First-principles data

Ca4PBr5 (C2/m), (010) surface, 6.2 Å film by HSE06 -> calculated smallest direct gap 1.868 eV
Cd2OS (Cmc21), (110) surface, 7.0 Å film by PBEsol (remark: doubtful: the cells may differ in a second way, such as a distortion that only some of them made, so their differences needn't come from the stated change) -> calculated smallest direct gap 1.262 eV
AlN4Sc3(010) surface (Pmmn, No. 59), 11.1-Å-thick slab by HSE06 -> calculated smallest direct gap 1.526 eV
AsGa2P(010) surface (P2_1/m, No. 11), 5.9-Å-thick slab by r²SCAN+SOC -> calculated smallest direct gap 0.260 eV [expt.: GaP0.5As0.5 (alloy, F-43m): smallest direct gap 2.04 eV (polycrystal, 1e+17 carriers per cm³, 300 K, electroreflectance)]